Simulation summary

DFT (r2SCAN) predicts that an O atom (of a hydroxyl; neighbours Zn at 1.97 Å (which has 4 O), Zn at 2.05 Å (4 O), In at 2.23 Å (6 O); H at 0.988 Å; 0.99 Å from the defect) at interstitial H (charge +1; as a hydroxyl; nearest metals In at 2.3 Å, Zn at 2.4 Å, Zn at 2.4 Å, Ga at 2.7 Å and In at 2.8 Å) in amorphous InGaZnO4 (cooled at 3 K/ps) (remark: such values missed their lab check; a learned potential made the glass; includes a lasting rearrangement of the glass) has a C_Q(¹⁷O) of -4.45 MHz and an asymmetry parameter of the nuclear quadrupole interaction of 0.18.